Calculated properties

Task: estimate the revPBE+D3 result for LiNbO3-type magnesium metastannate (remark: doubtful: it includes the strain energy of another functional's geometry).
Answer: energy measured from that of the R-3 ordering with an unlike-pair fraction of 25% 33.02 meV/atom